DFT results

tetragonal PbTiO3 [P4mm], Br on O's site, on the 1b site with 1 Ti neighbours at a mean 1.76 Å by DFT-r2SCAN -> unpaired electrons (charge +1) 0.0, unpaired electrons (charge 0) 1
ordered ZnSe0.25S0.75 [P-43m], point defect Sc_{Zn}, an ordered alloy by DFT-r2SCAN -> unpaired electrons (charge +1) 0.0, unpaired electrons (charge 0) 1
ordered AlSb0.5As0.5 [P-4m2], point defect Cr_{i}, an ordered alloy by r²SCAN+rVV10 (remark: a lower state may be missing) -> unpaired electrons (charge +2) 4, unpaired electrons (charge +1) 5, local moment on the Cr atom (charge +2, in its PAW sphere) 3.42 μB, local moment on the Cr atom (charge +1, in its PAW sphere) 3.68 μB
Pb2ZrTiO6 [R3m], interstitial Mn by DFT-r2SCAN (remark: a lower state may be missing) -> unpaired electrons (charge +7) 4, unpaired electrons (charge +4) 3, unpaired electrons (charge +3) 4, unpaired electrons (charge +2) 3, unpaired electrons (charge +1) 2, unpaired electrons (charge 0) 1
Al4Sb3As [P-43m], Re on Al's site, an ordered alloy by r²SCAN+rVV10 (remark: the spin is unsure) -> unpaired electrons (charge +2) 2, unpaired electrons (charge 0) 0.0, unpaired electrons (charge -1) 1, local moment on the Re atom (charge +2, in its PAW sphere) 1.56 μB, local moment on the Re atom (charge -1, in its PAW sphere) 0.55 μB
β-molybdenum disilicide [P6222], point defect Mn_{i} by DFT-r2SCAN (remark: a lower state may be missing) -> unpaired electrons (charge -1) 2, unpaired electrons (charge -2) 1, local moment on the Mn atom (charge -1, in its PAW sphere) 1.54 μB, local moment on the Mn atom (charge -2, in its PAW sphere) 0.94 μB
ordered InAs0.25P0.75 [P-43m], point defect Pt_{i}, an ordered alloy by r²SCAN+rVV10 (remark: the spin is unsure; a lower state may be missing) -> unpaired electrons (charge +1) 1, unpaired electrons (charge 0) 0.0, local moment on the Pt atom (charge +1, in its PAW sphere) 0.24 μB
cubic zinc(II) sulfide, point defect Ru_{i} by DFT-r2SCAN (remark: the spin is unsure; a lower state may be missing) -> unpaired electrons (charge +2) 0.0, unpaired electrons (charge +1) 1, unpaired electrons (charge 0) 2, unpaired electrons (charge -1) 1, unpaired electrons (charge -2) 0.0, local moment on the Ru atom (charge +1, in its PAW sphere) 0.84 μB